DFT results

Q: What does rev-vdW-DF2 give for Si in place of one Ru atom 4.2 Å below the Ru/Si-terminated CsCl-type RuSi(110) surface (remark: this method missed its lab check on pure metals)?
A: The substitution energy E_sub (Si on the Ru site, elemental solid reference states) is 3.38 eV.

Task: estimate the BEEF-vdW on rescaled rev-vdW-DF2 geometries result for substitutional C on one Si site 2.7 Å below the Si-terminated IrSi(011) surface (shortest axis b, longest axis c, carbon relaxes out of the lattice site) (remark: the same calculation in rev-vdW-DF2 missed its lab check on pure metals).
Answer: substitution energy of C for Si (C referenced to gas-phase CH4 minus 2 H2, Si to solid Si) 4.45 eV and energy change on moving the impurity to this site from an equivalent site 4.5 Å below the surface -0.66 eV

Q: What does RPBE on rescaled rev-vdW-DF2 geometries give for the F_Ti defect 0.8 Å beneath the Si/Ti-terminated (210) surface of TiSi (axes b < c < a, F relaxes off the site) (remark: the same calculation in rev-vdW-DF2 missed its lab check on pure metals; metastable, as the impurity lies lower away from the site)?
A: The F_Ti defect formation energy with chemical potentials fixed by gas-phase HF minus ½ H2 for F and the elemental solid for Ti is 2.42 eV and the energy change on moving the impurity to this site from an equivalent site 5.1 Å below the surface is -1.83 eV.

Q: What does rev-vdW-DF2 give for substitutional B on one Si site 4.6 Å below the Si-terminated NiSi2(111) surface (remark: this method missed its lab check on pure metals)?
A: The B-on-Si defect formation energy E_f (chemical potentials: gas-phase BH3 − 3/2 H2 for B, elemental solid for Si) is 0.43 eV.

Task: estimate the rev-vdW-DF2 result for F in place of one Al atom in the top plane of the Al/Ir-terminated IrAl(110) surface (F relaxes off the site) (remark: this method missed its lab check on pure metals).
Answer: F_Al defect formation energy with chemical potentials fixed by gas-phase HF minus ½ H2 for F and the elemental solid for Al 2.48 eV and energy change on moving the impurity to this site from an equivalent site 4.4 Å below the surface -3.25 eV

Q: What does RPBE on rescaled rev-vdW-DF2 geometries give for In in place of one Si atom 0.4 Å below the Si-terminated NbSi2(10-12) surface (remark: the same calculation in rev-vdW-DF2 missed its lab check on pure metals)?
A: The In-on-Si defect formation energy E_f (chemical potentials: gas-phase InH3 − 3/2 H2 for In, elemental solid for Si) is -1.42 eV and the energy change on moving the impurity to this site from an equivalent site 4.1 Å below the surface is -1.73 eV.

Task: estimate the rev-vdW-DF2 result for substitutional C on one Si site 0.4 Å below the Si-terminated TaSi2(10-12) surface (off-site relaxation of C) (remark: this method missed its lab check on pure metals).
Answer: substitution energy of C for Si (C referenced to gas-phase CH4 minus 2 H2, Si to solid Si) 3.20 eV and energy change on moving the impurity to this site from an equivalent site 4.2 Å below the surface -0.89 eV

Q: What does rev-vdW-DF2 give for As in place of one Si atom in the top plane of the Si-terminated C49-TiSi2(021) surface (axes a < c < b) (remark: this method missed its lab check on pure metals; the real surface would probably be partly covered by its own adatoms)?
A: The As-on-Si defect formation energy E_f (chemical potentials: gas-phase AsH3 − 3/2 H2 for As, elemental solid for Si) is -1.80 eV and the energy change on moving the impurity to this site from an equivalent site 5.4 Å below the surface is -1.24 eV.